{"formula": "Sc2Pt8InSb", "sg": "R3m", "case": "at a pressure of 3 GPa", "xc": "PET-OMat-S (machine-learned potential)", "volume per atom [Å^3/atom]": 18}
{"formula": "BiGaO3", "sg": "R-3c", "xc": "PBEsol", "directional harmonic mean hole mass ⟨1/mh*⟩⁻¹ [m₀]": 0.931, "energy relative to the Pm-3m phase [meV per atom]": -111.7}
{"formula": "MnFe3", "sg": "Pm-3m", "xc": "r²SCAN+rVV10", "net magnetic moment μ [μB per atom]": 3.0}
{"formula": "CsBaClI2", "sg": "P4/mmm", "xc": "PBE", "volume per atom [Å^3/atom]": 56}
{"formula": "CuAu-I ordered InGaAs2", "sg": "P-4m2", "case": "at 3 GPa", "xc": "PBEsol", "remark": "without LO-TO splitting", "highest-frequency Γ mode without LO–TO splitting [cm⁻¹]": 256}
{"formula": "Hf4Zr3C3N4", "sg": "I4mm", "case": "+2% uniaxial strain along [100]", "xc": "PET-MAD-S 1.6 (machine-learned potential)", "energy relative to the unstrained structure [meV per atom]": 4.856, "longitudinal stress in uniaxial tension (+) or compression (−) [GPa]": 6.426}
{"formula": "tungsten mononitride (WN)", "sg": "P63mc", "case": "+2.4% (10-10) biaxial strain", "xc": "r²SCAN+rVV10", "DOS within ~0.2 eV of EF [states/eV per atom]": 0.603, "mean magnitude of the group velocity on the Fermi surface [10⁵ m/s]": 4.350}
{"formula": "MnRuCo2Pb2", "sg": "P-3m1", "xc": "PET-OMat-S (machine-learned potential)", "bulk modulus K [GPa]": 128}
{"formula": "Ga5P2As3", "sg": "R3m", "xc": "GFN1-xTB (tight binding)", "volume per atom [Å^3/atom]": 23}
{"formula": "Zn2AsBr", "sg": "R3m", "xc": "PET-OMat-S (machine-learned potential)", "remark": "doubtful: it relaxed to a cell whose proportions differ from the given one's by over 8%", "bulk modulus K [GPa]": 24}
{"formula": "ScGaAlN3", "sg": "P3m1", "case": "+5.4% shear deformation between [1-100] and [11-20]", "xc": "PBE", "directional harmonic mean hole mass ⟨1/mh*⟩⁻¹ [m₀]": 0.601, "energy relative to the unstrained structure [meV per atom]": 14.34, "shear component of the stress tensor [GPa]": 8.540}
{"formula": "α-mercurous molybdate", "sg": "C2/c", "xc": "rev-vdW-DF2", "theoretical energy band gap [eV]": 1.6}
{"formula": "MnP-type iron arsenide", "sg": "Pnma", "case": "-1.5% (100) biaxial strain", "xc": "SevenNet-l3i5 (machine-learned potential)", "energy relative to the unstrained structure [meV per atom]": 1.976, "mean in-plane normal stress in the tension-positive convention [GPa]": -1.689}
{"formula": "orthorhombic tungsten ditelluride", "case": "-3.6% (001) biaxial strain", "xc": "r²SCAN+D3(BJ)", "volume per atom [Å^3/atom]": 25}
{"formula": "ScPd3", "sg": "Pm-3m", "case": "in the LaPd3 lattice", "xc": "PBE", "DOS within ~0.2 eV of EF [states/eV per atom]": 0.617, "mean magnitude of the group velocity on the Fermi surface [10⁵ m/s]": 3.846, "G_Hill [GPa]": 32.82, "VRH Young's modulus [GPa]": 82.78, "C11 [GPa]": 89.30, "C12 [GPa]": 42.08}
{"formula": "HfZr6VN8", "sg": "P2/m", "xc": "r2SCAN", "net magnetic moment μ [μB per atom]": 0.1}